Calculated properties

compound & system & method & remark & result \\
\hline
freestanding HfO$_{2}$ membrane with (001) faces and 8 cation layers, derived from the polar oIII polymorph (Pca2_1) & polar c axis, 2 O replaced by 2 F apiece on each surface per 26 Å² cell, faces labeled by the as-cut polarization & r2SCAN+rVV10 & not checked against measurements; the film left that phase as it relaxed, and what it became depends on the search & ⟨M–F⟩ bond length of 2-coordinated F at the positive polar (P⁺) termination 2.10 angstrom; avg. Bader charge of F (CN = 2, +P surface) -0.74 e; ⟨M–O⟩ bond length of 3-coordinated O at the positive polar (P⁺) termination 2.06 angstrom; avg. Bader charge of O (CN = 3, +P surface) -1.28 e \\
freestanding ZrO$_{2}$ membrane with (001) faces and 6 cation layers, derived from the polar oIII polymorph (Pca2_1) & 1 HF added per 27 Å² cell on each of the two surfaces, polar c axis, (+) and (−) faces those of the as-cut slab & r2SCAN+rVV10 & not checked against measurements; the film left that phase as it relaxed, and what it became depends on the search & ⟨M–F⟩ bond length of 2-coordinated F at the negative polar (P⁻) termination 2.14 angstrom; average net Bader charge of F with 2 cation neighbors at the P− surface -0.76 e; ⟨M–O⟩ bond length of 2-coordinated O at the negative polar (P⁻) termination 1.98 angstrom; average net Bader charge of O with 2 cation neighbors at the P− surface -1.22 e; ⟨M–O⟩ bond length of 3-coordinated O at the negative polar (P⁻) termination 2.11 angstrom; average net Bader charge of O with 3 cation neighbors at the P− surface -1.32 e \\